Compound, Space group, Theory, Result
Ca3Pt2, P-3m1, r²SCAN, D(E_F) 0.36 per eV per atom
C6H6CuN5, Pmmn, r2SCAN+rVV10, formation energy per atom 0.10 eV/atom
LaMgPdAg, R3m, r²SCAN, occupation n_4d per Ag atom 9.8; Ag 4d-band center vs. E_F (occupied states) -5.44 eV
TaCoB4, P6/mmm, r²SCAN, Fermi-level density of states g(E_F) in the presence of SOC 0.17 per eV per atom; spin-orbit-corrected cohesive energy E_coh 6.51 eV/atom